DFT results

cubic GeS3Sr [Pm-3m] | HSE06 | volume: 21.7 Å³/atom